Calculated properties

Compound & Case & Method & Remark & Result \\
\hline
reaction Co(Me-amd)2* → Co(Me-amd)* + Me-amd* on Si-terminated CoSi2(111) precovered with 5.4 CH3 per nm² & 1.49 nm² cell, Me-amd: N,N'-dimethylacetamidinate & harmonic transition-state theory on rev-vdW-DF2 & this method missed its lab check on clean surfaces' barriers; the surface itself rearranges; an adsorbed state may be short-lived; the barrier may be far too high, as the path may not begin at the reactant's lowest pose; the barrier may be far too high, as the top wasn't joined to the reactant; no saddle, as the path falls straight to the products; may be too fast, as any rise to the separated fragments isn't counted & log10 of the forward rate constant in s⁻¹ (200 °C) 9.5; log10 of the forward rate constant in s⁻¹ (300 °C) 10.1; log10 of the forward rate constant in s⁻¹ (400 °C) 10.6 \\
Mo((CH$_{3}$)$_{3}$CN)2Cl$_{2}$(ads) → Mo((CH$_{3}$)$_{3}$CN)Cl$_{2}$(ads) + (CH$_{3}$)$_{3}$CN(ads) on the Mo(110) surface precovered with 11.4 O atoms per nm² & cell cross-section 1.75 nm^2 & harmonic transition-state theory on RPBE//rev-vdW-DF2 & the layer rearranges into a higher form than its reference, and a lower one may exist; it may split as it lands; the layer has a lower arrangement that the search missed; may be too fast, as any rise to the separated fragments isn't counted; the reactant is unbound in this method, so this means little & log10 of the forward rate constant in s⁻¹ (200 °C) 5.1; log10 of the forward rate constant in s⁻¹ (300 °C) 6.5; log10 of the forward rate constant in s⁻¹ (400 °C) 7.6 \\
reaction Pt(MeCp)(CH3)3* + H* → Pt(MeCp)(CH3)2* + CH4* on Pt(111) & - & harmonic transition-state theory on rev-vdW-DF2 & this method missed its lab check on barriers & log10 of the forward rate constant in s⁻¹ (200 °C, per site at unit coverages) 1.0; log10 of the forward rate constant in s⁻¹ (300 °C, per site at unit coverages) 3.2; log10 of the forward rate constant in s⁻¹ (400 °C, per site at unit coverages) 4.8 \\
reaction AlH3(N(CH3)3)* → AlH2(N(CH3)3)* + H* on Al/Ni-terminated NiAl(110) precovered with 1.2 iPr-dad per nm² & 1.64 nm² cell, iPr-dad: 1,4-diisopropyl-1,4-diazabutadiene & harmonic transition-state theory on RPBE//rev-vdW-DF2 & may be too fast, as any rise to the separated fragments isn't counted & log10 of the forward rate constant in s⁻¹ (200 °C) 12.4; log10 of the forward rate constant in s⁻¹ (300 °C) 12.6; log10 of the forward rate constant in s⁻¹ (400 °C) 12.7; log10 of the reaction probability per collision from the gas (300 °C, if the layer doesn't block it) -4.7 \\
decomposition of surface-bound CF$_{3}$C(O)O to surface-bound CF$_{2}$C(O)O and fluorine adatom on Rh(100) & - & harmonic transition-state theory on optB88-vdW//rev-vdW-DF2 & the same calculation in rev-vdW-DF2 missed its lab check on barriers & log10 of the forward rate constant in s⁻¹ (200 °C) 1.5; log10 of the forward rate constant in s⁻¹ (300 °C) 3.5; log10 of the forward rate constant in s⁻¹ (400 °C) 4.9; log10 of the backward rate constant in s⁻¹ (300 °C, per site at unit coverages) 1.3 \\
the reaction MoI4* + SiH3* → MoI3* + SiH3I* on Mo/Si-terminated tetragonal MoSi2(110) & - & harmonic transition-state theory on optB88-vdW//rev-vdW-DF2 & the same calculation in rev-vdW-DF2 missed its lab check on barriers & log10 of the forward rate constant in s⁻¹ (200 °C, per site at unit coverages) 7.2; log10 of the forward rate constant in s⁻¹ (300 °C, per site at unit coverages) 8.1; log10 of the forward rate constant in s⁻¹ (400 °C, per site at unit coverages) 8.8; log10 of the backward rate constant in s⁻¹ (300 °C, per site at unit coverages) 10.4 \\
the reaction SiCl4* → SiCl3* + Cl* on Ni-terminated δ-Ni2Si(100) (axes b < a < c) precovered with 7.6 O per nm² & 1.05 nm² cell & harmonic transition-state theory on optB88-vdW//rev-vdW-DF2 & the same calculation in rev-vdW-DF2 missed its lab check on clean surfaces' barriers; the surface itself rearranges; the layer rearranges into a lower form than its reference; the layer has a lower arrangement that the search missed; counts from the reactant's rearranged layer; may include a further rebuilding of the surface & log10 of the forward rate constant in s⁻¹ (200 °C) 4.6; log10 of the forward rate constant in s⁻¹ (300 °C) 5.9; log10 of the forward rate constant in s⁻¹ (400 °C) 6.9 \\
elementary step SiH$_{3}$Cl* → SiH$_{2}$Cl* + H* on the Co/Si-terminated CoSi(100) surface precovered by 1.3 iPr-amd nm⁻² & 1.56 nm² cell, iPr-amd: N,N'-diisopropylacetamidinate & harmonic transition-state theory on r²SCAN+rVV10//rev-vdW-DF2 & the same calculation in rev-vdW-DF2 missed its lab check on clean surfaces' barriers; it may split as it lands; the slab's lower magnetic state isn't used & log10 of the forward rate constant in s⁻¹ (200 °C) 10.4; log10 of the forward rate constant in s⁻¹ (300 °C) 10.9; log10 of the forward rate constant in s⁻¹ (400 °C) 11.3 \\